| crystal | method | largest atomic moment [μB] | magnetisation [T] | size of the spin polarisation at Fermi level [%] | lead of parallel spins over the best other order [meV per magnetic atom] |
|---|---|---|---|---|---|
| antiperovskite MgCo3C | r2SCAN | 1.23 | 0.00 | 0.00 | -34 |